Calculated properties

compound  space group  case  method  remark  energy relative to the P-6m2 order [meV/atom]
Ni4AlAs3  P-3m1  P-3m1 order with 12% unlike pairs  PBE  doubtful: it includes the strain energy of another functional's geometry  13.96
Mo2 S1 Se3  P-3m1, #164  P-3m1 ordering, 5% unlike pairs  GFN1-xTB (tight binding)  doubtful: it relaxed to a cell whose proportions differ from the given one's by over 8%  13.17
Ag1 Co1  Pmma, #51  -  MACE-MPA-0 (machine-learned potential)  -  -27.91
Br1 I1 La1  P-3m1, #164  P-3m1 ordering, 25% unlike pairs  MACE-MPA-0 (machine-learned potential)  doubtful: it includes the strain energy of another functional's geometry  -7.108
Mg3 O4 Zn1  P-3m1, #164  P-3m1 ordering, 25% unlike pairs  rigid-ion Morse (force field)  -  -0.567
Hf1 N2 Zr1  Fdd2, #43  -  PBE  doubtful: it includes the strain energy of another functional's geometry  0.745
Ge1 Hf1 O4  P-3m1, #164  P3m1 ordering, 25% unlike pairs  r²SCAN+rVV10  -  97.98
Li1 Pb1  Pmmn, #59  -  PBE  doubtful: it includes the strain energy of another functional's geometry  16.19
Cd1 Se4 Y2  P3m1, #156  P3m1 ordering, 75% unlike pairs  RPBE  doubtful: it includes the strain energy of another functional's geometry  32.29